Calculated properties

When rhombohedral InSe(0001)/rhombohedral Al2O3(0001) is calculated with r2SCAN+rVV10 with HSE06 band edges, the valence offset (film less substrate) is 1.60 eV and the conduction offset (film less substrate) is -5.47 eV.

We ran r2SCAN+rVV10 on orthorhombic FeAl3Si2(001)/cubic BaZrO3(100) and found that its shortest distance across is 1.80 Å and its interface dipole is 4.31 eV.

We ran r2SCAN+rVV10 on the Ta(110)/HfO2(001) (tetragonal zirconia type) interface (remark: this method failed a lab check: a work of adhesion's change between two substrates) and found that its work of separation is 2.42 J/m², its work of adhesion (at most twice the metal's surface energy) is 2.42 J/m² and its contact angle is 98.9 degrees.

We ran r2SCAN+rVV10 with HSE06 band edges on P2/c MgWO4(010) on Cmc21 Si2N2O(010) and found that its valence offset (film less substrate) is -2.29 eV and its conduction offset (film less substrate) is -4.13 eV.

We ran HSE06 with r2SCAN's spin-orbit shift on monolayer BiTeI stacked on monolayer HfSeS and found that its calculated lower sheet's gap is 1.41 eV and its calculated upper sheet's gap is 1.17 eV.

We ran r2SCAN+rVV10 with HSE06 band edges on the monolayer PbI2/Pt(111) interface (remark: this method failed a lab check: a barrier's change between two contacts, against spectra) and found that its hole barrier is 2.05 eV.

When cubic NaBr(100)/antiferroelectric PbZrO3(001) is calculated with r2SCAN+rVV10 with HSE06 band edges, the valence offset (film less substrate) is -0.101 eV and the conduction offset (film less substrate) is 1.70 eV.

We ran r2SCAN+rVV10 with HSE06 band edges on cubic Si(110)/orthorhombic ScAlN2(110) [wurtzite (10-10)], coincidence cell 2 and found that its valence offset (film less substrate) is 1.91 eV and its conduction offset (film less substrate) is -1.18 eV.

When orthorhombic Cu3Sn(100)/trigonal Te(10-10) is calculated with r2SCAN+rVV10, the shortest distance across is 2.53 Å and the interface dipole is 0.157 eV.

We ran r2SCAN+rVV10 with HSE06 band edges on the monolayer antimonene/Ag(100) interface (remark: this method failed a lab check: a barrier's change between two contacts, against spectra) and found that its electron barrier is 0.647 eV and its hole barrier is 0.823 eV.

When I4/mmm In(110) on F-43m ZnS(100) is calculated with r2SCAN+rVV10, the shortest distance across is 2.60 Å and the interface dipole is -0.101 eV.

When rhombohedral TeO3 (tellurium(VI) oxide) (#155) is calculated with derived from HSE06 and from an estimate of the branch point (r2SCAN+rVV10), the shifted height of the branch point above the conduction-band bottom is 1.170 eV.